DFT results

| formula | space group | method | result |
|---|---|---|---|
| Sr3Zn2Sn3 | Cmcm | r2SCAN | calculated band gap with spin-orbit coupling 0.00 eV |
| Cu6Au5Ge | Immm | r2SCAN | nearest neighbours (Cu–Ge) 2.51 Å; nearest neighbours (Cu–Au) 2.62 Å |
| Pd2Ag5Au2 | P-1 | r2SCAN | interband ε2 (3 eV) 7.7; interband ε2 (5 eV) 4.3 |
| AuInSn2 | Cmcm | r2SCAN | reflectance (450 nm) 79 %; reflectance (550 nm) 79 %; reflectance (633 nm) 79 %; reflectance (650 nm) 79 % |
| SrAl3(BO3)4 | R32 | r2SCAN | bulk over shear modulus 2.20; longitudinal sound speed 8.93 km/s; transverse sound speed 4.75 km/s; mean sound speed 5.31 km/s; Debye temperature 750 K; minimum lattice thermal conductivity 2.3 W/(m K) |
| TlBi2PuO8 | C2/m | r2SCAN shifted to the HSE06 gap | refractive index at 589 nm (at 29° from c) 1.88; refractive index at 589 nm (at 27° from a) 2.49; refractive index at 589 nm (along b) 2.56 |
| Co3Al4 | R-3m | r2SCAN | permittivity at 633 nm (ε1) 6.9; permittivity at 633 nm (ε2) 15 |
| Mg3AgAu12 | P4/mmm | r2SCAN | permittivity at 633 nm (ε1) -12; permittivity at 633 nm (ε2) 5.1 |
| Ti6IrGa | Pm-3 | r2SCAN | magnetic moment 0.5 μB per atom |
| Sr2BN2Cl | Pnma | r2SCAN | electron effective mass 0.43 electron masses |
| CaAg4Zn2 | I4/mmm | r2SCAN | plasma frequency 5.95 eV; rms Fermi velocity 8.27 ×10⁵ m/s; resistivity times mean free path 12.5 ×10⁻¹⁶ Ω m²; lowest plasma frequency 5.81 eV; highest plasma frequency 6.21 eV; resistivity times mean free path along best axis 11.4 ×10⁻¹⁶ Ω m² |
| D024 HfPd3 | - | r2SCAN | resistivity times mean free path along worst axis 45.2 ×10⁻¹⁶ Ω m² |
| K2PbO2 | P-1 | r2SCAN shifted to the HSE06 gap | refractive index at 589 nm (at 30° from b) 2.00; refractive index at 589 nm (at 47° from c) 2.04; refractive index at 589 nm (at 26° from a) 2.10 |
| La4Cu5As8 | Amm2 | r2SCAN | mean Bader basin volume (La) 21.2 Å³; mean Bader basin volume (Cu) 13.4 Å³; mean Bader basin volume (As) 23.8 Å³ |
| Mn4BiSb3 | Pmm2 | r2SCAN | elastic constant (C11) 97.9 GPa; elastic constant (C12) 31.5 GPa; elastic constant (C13) 47.0 GPa; elastic constant (C22) 64.9 GPa; elastic constant (C23) 31.9 GPa; elastic constant (C33) 98.3 GPa |
| C8H7Cl2N3S | P-1 | HSE06 | calculated least direct gap 3.04 eV; calculated band gap with spin-orbit coupling 2.93 eV |